Computed values

- ordered Ti0.5Hf0.5Ta0.5Nb0.5O4 in P-1, triclinic: SevenNet-0 (machine-learned potential) (remark: doubtful: the cell and its end members may not have kept one structure) excess enthalpy over a mechanical mixture of C2/m TiHf2NbO8 and C2/m TiTa2NbO8 -0.678 meV atom⁻¹